Q: What does LAK on r2SCAN geometries give for an O atom (neighbours Ga at 1.88 Å (which has 4 O), Zn at 2.02 Å (4 O), Zn at 2.07 Å (4 O), In at 2.35 Å (5 O); 2.53 Å from the defect) at interstitial H (charge -1; as H on metal; nearest metals Zn at 1.6 Å, In at 1.8 Å, Ga at 2.5 Å, Zn at 3.0 Å and In at 3.2 Å) in amorphous InGaZnO4 quenched at 270 K/ps (remark: such values missed their lab check; a learned potential made the glass; usually not the lowest form at this charge)?
A: The quadrupole coupling C_Q of ¹⁷O is -2.51 MHz and the field-gradient asymmetry η is 0.54.